Calculated properties

compound	space group	case	functional	result
trigonal Cd$_4$S$_2$SeTe	P3m1	-3% axial strain in the [0001] direction	r2SCAN	total energy per atom referenced to zero strain 4.819 meV/atom; longitudinal stress in uniaxial tension (+) or compression (−) -1.630 GPa
GaBPAs	R3m	+1.2% biaxial strain in the (0001) plane	r2SCAN	total energy per atom referenced to zero strain 3.547 meV/atom; avg. in-plane stress (+ = tension) 2.789 GPa